Task: estimate the transition-state theory on optB88-vdW//r2SCAN+rVV10 result for the reaction SiH2(NEt2)2 → C8H21N2Si* + H* (by C-H scission; SiH2(NEt2)2 = bis(diethylamino)silane) at a full inhibitor layer of butanethiol (bound by BuSH → C4H9S* + ½ H2; 5.9 per nm²), less one molecule per cell, on clean molybdenum (110) surface (supercell area 1.54 nm², p_gas = 10 Pa) (remark: not checked against measurements; an unconfirmed saddle; assumes that the H is carried off; with estimated vibrations).
Answer: log10 of the net rate per site in s⁻¹, ignoring competing reactions (150 °C) -13.5, log10 of the net rate per site in s⁻¹, ignoring competing reactions (250 °C) -11.6 and log10 of the net rate per site in s⁻¹, ignoring competing reactions (350 °C) -10.2

Task: estimate the transition-state theory on HSE06-D3(BJ)//r2SCAN+rVV10 result for the reaction O-H* + Ru(tmm)(CO)3 → O-Ru(CO)3(tmm·H)* (Ru(tmm)(CO)3 = tricarbonyl(trimethylenemethane)ruthenium) at a full inhibitor layer of butyl(dimethylamino)dimethylsilane (bound by SiMe2(nBu)(NMe2) + H* → SiC6H15* + C2H7N; 2.1 per nm²), less one molecule per cell, on a-SiO2 (4.1 OH/nm²) (supercell area 1.45 nm², p_gas = 10 Pa) (remark: not checked against measurements; from a constrained structure, not a true saddle; one patch of a glass that a learned potential made; the product can fall back, so it assumes a further step that takes 1 s; the slab has a lower form; with estimated vibrations).
Answer: log10 of the net rate per site in s⁻¹, ignoring competing reactions (150 °C) -9.9, log10 of the net rate per site in s⁻¹, ignoring competing reactions (250 °C) -9.6 and log10 of the net rate per site in s⁻¹, ignoring competing reactions (350 °C) -10.4

Task: estimate the transition-state theory on r2SCAN+rVV10 result for the reaction O-H* + MoCl5 → O-MoCl4* + HCl at a full inhibitor layer of CF3C2H4SH (bound by CF3C2H4SH + OH* → C3H4SF3* + H2O; 2.7 per nm²) on a-Al2O3 (7.2 OH/nm²) (supercell area 1.11 nm², p_gas = 10 Pa) (remark: not checked against measurements; an unconfirmed saddle; one patch of a glass that a learned potential made; other bonds change too; the slab has a lower form; with estimated vibrations).
Answer: log10 of the net rate per site in s⁻¹, ignoring competing reactions (250 °C) -6.6, log10 of the net rate per site in s⁻¹, ignoring competing reactions (400 °C) -4.4 and log10 of the net rate per site in s⁻¹, ignoring competing reactions (550 °C) -4.0

Q: What does transition-state theory on rev-vdW-DF2//r2SCAN+rVV10 give for the reaction Ru(tmm)(CO)3 → C7H5O3Ru* + H* (by C-H scission; Ru(tmm)(CO)3 = tricarbonyl(trimethylenemethane)ruthenium) at a full inhibitor layer of 1-hexyne (bound by BuCCH → C6H9* + ½ H2; 6.3 per nm²), less one molecule per cell, on clean ruthenium (0001) surface (supercell area 1.57 nm², p_gas = 10 Pa) (remark: not checked against measurements; assumes that the H is carried off; with estimated vibrations)?
A: The log10 of the net rate per site in s⁻¹, ignoring competing reactions (150 °C) is -30.3, the log10 of the net rate per site in s⁻¹, ignoring competing reactions (250 °C) is -24.7 and the log10 of the net rate per site in s⁻¹, ignoring competing reactions (350 °C) is -20.9.

Task: estimate the transition-state theory on rev-vdW-DF2//r2SCAN+rVV10 result for the reaction Mo(CO)6 → MoC6O6(NH2)* (in which the surface's Si-N bond parts, with what it took from the surface in brackets) at a full inhibitor layer of CF3COOH (bound by CF3COOH + NH2* → C2O2F3* + NH3; 3.4 per nm²), less one molecule per cell, on amorphous Si3N4, surface groups: 4.3 NH2/nm² + 4.3 NH/nm² (supercell area 1.16 nm², p_gas = 10 Pa) (remark: not checked against measurements; its edge-sharing tetrahedra may be unusually reactive; one patch of a glass that a learned potential made; the slab has a lower form; with estimated vibrations).
Answer: log10 of the net rate per site in s⁻¹, ignoring competing reactions (150 °C) -21.1, log10 of the net rate per site in s⁻¹, ignoring competing reactions (250 °C) -17.1 and log10 of the net rate per site in s⁻¹, ignoring competing reactions (350 °C) -14.5

Q: What does transition-state theory on r2SCAN+rVV10 give for the reaction [C2H3O2]* + MoCl5 → Cl* + [C2H3O2]MoCl4* at a full inhibitor layer of acetic acid (bound by AcOH + OH* → C2H3O2* + H2O; 3.9 per nm²), less one molecule per cell, on amorphous Ta2O5 with 4.7 OH per nm² (1.27 nm² cell, gas at 10 Pa) (remark: not checked against measurements; a higher saddle may lie on the way; an unconfirmed saddle; in the adsorbed product the ligand only bridges to the surface; one patch of a glass that a learned potential made; other bonds change too; the product can fall back, so it assumes a further step that takes 1 s; the slab has a lower form; with estimated vibrations)?
A: The log10 of the net rate per site in s⁻¹, ignoring competing reactions (250 °C) is -3.2, the log10 of the net rate per site in s⁻¹, ignoring competing reactions (400 °C) is -2.9 and the log10 of the net rate per site in s⁻¹, ignoring competing reactions (550 °C) is -4.6.

Task: estimate the transition-state theory on rev-vdW-DF2//r2SCAN+rVV10 result for the reaction O-H* + MoO2Cl2 → O-MoOCl2(OH)* on hydroxylated monoclinic ZrO2 (-111) surface with a bridging OH density of 4.5 nm⁻² (supercell area 1.33 nm², p_gas = 10 Pa) (remark: this method missed its lab check on sticking probabilities; includes a rearrangement of the surface; the product can fall back, so it assumes a further step that takes 1 s; with estimated vibrations).
Answer: log10 of the net rate per site in s⁻¹, ignoring competing reactions (150 °C) -1.2, log10 of the net rate per site in s⁻¹, ignoring competing reactions (250 °C) -1.0, log10 of the net rate per site in s⁻¹, ignoring competing reactions (350 °C) -1.0 and log10 of the net rate per site in s⁻¹, ignoring competing reactions (450 °C) -1.0

Task: estimate the transition-state theory on optB88-vdW//r2SCAN+rVV10 result for the reaction SiH3(nBu) → C4H11Si* + H* (by C-H scission; SiH3(nBu) = butylsilane) on bare Cu(111) (0.88 nm² cell, gas at 10 Pa) (remark: r2SCAN+rVV10 missed its lab check on sticking probabilities; assumes that the H is carried off; with estimated vibrations).
Answer: log10 of the net rate per site in s⁻¹, ignoring competing reactions (150 °C) -10.2, log10 of the net rate per site in s⁻¹, ignoring competing reactions (250 °C) -8.5, log10 of the net rate per site in s⁻¹, ignoring competing reactions (350 °C) -7.3 and log10 of the net rate per site in s⁻¹, ignoring competing reactions (450 °C) -6.4

Q: What does transition-state theory on rev-vdW-DF2//r2SCAN+rVV10 give for the reaction MoO2Cl2 → MoOCl2* + O* at a full inhibitor layer of pyridine (bound by pyridine → C5H4N* + ½ H2; 4.7 per nm²), less one molecule per cell, on clean tungsten (110) surface (supercell area 1.48 nm², p_gas = 10 Pa) (remark: not checked against measurements; from a constrained structure, not a true saddle; its electronic state is in doubt; the inhibitors move aside, over an unknown barrier; the rate leaves out the wait in a deeper state, so may be far too fast; the top may be a constrained point on the way into the layer; with estimated vibrations)?
A: The log10 of the net rate per site in s⁻¹, ignoring competing reactions (250 °C) is 1.3, the log10 of the net rate per site in s⁻¹, ignoring competing reactions (400 °C) is 3.8 and the log10 of the net rate per site in s⁻¹, ignoring competing reactions (550 °C) is 4.1.

Q: What does transition-state theory on optB88-vdW//r2SCAN+rVV10 give for the reaction PhSH → SPh* + H* (by S-H scission, on the surface's metal atoms; PhSH = benzenethiol) on pristine TiN(100) (supercell area 1.16 nm², p_gas = 10 Pa) (remark: r2SCAN+rVV10 missed its lab check on sticking probabilities; a structure isn't fully relaxed; assumes that the H is carried off; with estimated vibrations)?
A: The log10 of the net rate per site in s⁻¹, ignoring competing reactions (150 °C) is 4.4, the log10 of the net rate per site in s⁻¹, ignoring competing reactions (250 °C) is 4.3, the log10 of the net rate per site in s⁻¹, ignoring competing reactions (350 °C) is 4.3 and the log10 of the net rate per site in s⁻¹, ignoring competing reactions (450 °C) is 4.2.

Q: What does transition-state theory on r2SCAN+rVV10 give for the reaction O-H* + HfCpCl3 → O-HfCl3* + CpH (HfCpCl3 = trichloro(cyclopentadienyl)hafnium) on amorphous TiO2 with 4.1 OH per nm² (1.46 nm² cell, gas at 10 Pa) (remark: this method missed its lab check on sticking probabilities; one patch of a glass that a learned potential made; with estimated vibrations)?
A: The log10 of the net rate per site in s⁻¹, ignoring competing reactions (150 °C) is -0.7, the log10 of the net rate per site in s⁻¹, ignoring competing reactions (250 °C) is 1.8, the log10 of the net rate per site in s⁻¹, ignoring competing reactions (350 °C) is 2.1 and the log10 of the net rate per site in s⁻¹, ignoring competing reactions (450 °C) is 1.5.

Task: estimate the transition-state theory on HSE06-D3(BJ)//r2SCAN+rVV10 result for the reaction O-H* + Hf(NMe2)4 → O-Hf(NMe2)3* + HNMe2 (Hf(NMe2)4 = tetrakis(dimethylamido)hafnium) at a full inhibitor layer of trimethoxy(propyl)silane (bound by Si(nPr)(OMe)3 + H* → SiC5H13O2* + CH4O; 2.5 per nm²), less one molecule per cell, on amorphous HfO2 with 6.7 OH per nm² (1.19 nm² cell, gas at 10 Pa) (remark: not checked against measurements; from a constrained structure, not a true saddle; one patch of a glass that a learned potential made; the top may be a constrained point on the way into the layer; with estimated vibrations).
Answer: log10 of the net rate per site in s⁻¹, ignoring competing reactions (150 °C) -7.3, log10 of the net rate per site in s⁻¹, ignoring competing reactions (250 °C) -7.4 and log10 of the net rate per site in s⁻¹, ignoring competing reactions (350 °C) -7.4